1. CaNi<sub>6</sub>Ge<sub>4</sub> (P-6m2): r²SCAN CIE 1976 lightness 78, a* 0.00, b* value 10, chroma in the CIE L*a*b* colour space 10
2. Ca<sub>9</sub>In<sub>4</sub> (I4/m): r²SCAN net magnetic moment μ 0.0 μ_B/atom
3. Li2Au5Cd (I4/mmm): r²SCAN resistivity–mean free path product along the worst axis 10.5 ×10⁻¹⁶ Ω m²
4. BaAu<sub>2</sub>Ga<sub>6</sub> (P4/mmm): r²SCAN elastic stiffness C11 106 GPa, elastic stiffness C12 35.2 GPa, elastic stiffness C13 51.4 GPa, elastic stiffness C33 114 GPa, elastic stiffness C44 36.0 GPa, elastic stiffness C66 10.2 GPa
5. IrAuSn<sub>4</sub> (P4/mmm): r²SCAN real part of the dielectric function at 633 nm -2.3, absorptive part ε<sub>2</sub> of the complex permittivity for 633 nm light 25
6. CaMn2C2 (Fddd): r²SCAN mean imaginary part of the interband dielectric function from 800 to 2500 nm 19
7. Nb<sub>2</sub>FeRu<sub>5</sub>B<sub>2</sub> (P4/mbm): r²SCAN main component V<sub>zz</sub> of the EFG tensor at Nb 3.58 ×10²¹ V/m², electric field gradient asymmetry η at the niobium nucleus 0.36, size of the Nb NMR quadrupolar coupling C<sub>Q</sub> 27.7 MHz, highest NQR transition frequency for Nb 4.57 MHz, main component V<sub>zz</sub> of the EFG tensor at Fe -0.80 ×10²¹ V/m², electric field gradient asymmetry η at the iron nucleus 0.00
8. CrNi2Cu (P4/mmm): r²SCAN d ln M/d ln V 1.70, hydrostatic bulk modulus 177 GPa